RPBE run on monoclinic BPS₂O₂ (C2, #5) (remark: doubtful: it includes the strain energy of another functional's geometry) finished: enthalpy of mixing ΔH_mix from the I4̄ end members BPO₄ and BPS₄ = 148.1 meV per atom